DFT results

formula  symmetry  functional  remark  maximum zone-center phonon frequency (no LO-TO splitting) [cm^-1]
rhombohedral Rh₂PtCoAl₄  R-3m  HSE06  without LO-TO splitting  335